orthorhombic LaMgIr [Pnma, no. 62] by DFT-r2SCAN => field gradient Vzz (Ir) -22.0 ×10²¹ V/m², field gradient's asymmetry (Ir) 0.28, quadrupole coupling size (Ir) 434 MHz, highest NQR line (Ir) 220 MHz
tetragonal YNiIr2B [P4/mmm, no. 123] by DFT-r2SCAN => field gradient Vzz (Ir) -18.9 ×10²¹ V/m², field gradient's asymmetry (Ir) 0.70, quadrupole coupling size (Ir) 372 MHz, highest NQR line (Ir) 201 MHz
rhombohedral Ba2IrAl2 [R-3m, no. 166] by DFT-r2SCAN => field gradient Vzz (Ba) -3.74 ×10²¹ V/m², quadrupole coupling size (Ba) 21.4 MHz, highest NQR line (Ba) 10.7 MHz, field gradient Vzz (Ir) 11.8 ×10²¹ V/m², field gradient's asymmetry (Ir) 0.00
orthorhombic RuIr3O8 [Immm, no. 71] by DFT-r2SCAN => field gradient Vzz (Ru) 11.6 ×10²¹ V/m²
trigonal LaPt2ZnGa2 [P-3m1, no. 164] by DFT-r2SCAN => field gradient Vzz (Pt) 13.4 ×10²¹ V/m², field gradient's asymmetry (Pt) 0.00
trigonal Pu2(CN2)N2 [P-3m1, no. 164] by DFT-r2SCAN => field gradient Vzz (C) -3.80 ×10²¹ V/m², field gradient's asymmetry (C) 0.01
hexagonal Nb2Mn3Pt [P6_3/mmc, no. 194] by DFT-r2SCAN => field gradient Vzz (Pt) -6.54 ×10²¹ V/m², field gradient's asymmetry (Pt) 0.65
hexagonal La3Mg2Rh3 [P6_3/mcm, no. 193] by DFT-r2SCAN => field gradient Vzz (La) 6.16 ×10²¹ V/m², field gradient's asymmetry (La) 0.27, quadrupole coupling size (La) 30.7 MHz, highest NQR line (La) 6.53 MHz, field gradient Vzz (Mg) 0.15 ×10²¹ V/m², field gradient's asymmetry (Mg) 0.00